r2SCAN run on Al3Ir (P63/mmc), free-standing 1.35 nm diameter [2-1-10] nanowire, 40 atoms per repeat, as Al30Ir10, 300 K, current along the wire (remark: not checked against measurements) finished: conductance in the ballistic limit (Fermi energy shifted by -0.2 eV) = 9.08 G₀, conductance in the ballistic limit (Fermi energy shifted by -0.1 eV) = 9.19 G₀, conductance in the ballistic limit (Fermi energy shifted by +0.1 eV) = 6.76 G₀, conductance in the ballistic limit (Fermi energy shifted by +0.2 eV) = 7.06 G₀
r2SCAN on rescaled PBEsol geometries run on Co (Fm-3m), free-standing 1.27 nm diameter [110] nanowire, 30 atoms per repeat, 300 K, current along the wire (remark: not checked against measurements) finished: conductance in the ballistic limit (Fermi energy shifted by -0.2 eV) = 19.8 G₀, conductance in the ballistic limit (Fermi energy shifted by -0.1 eV) = 21.0 G₀, conductance in the ballistic limit (Fermi energy shifted by +0.1 eV) = 20.6 G₀, conductance in the ballistic limit (Fermi energy shifted by +0.2 eV) = 20.3 G₀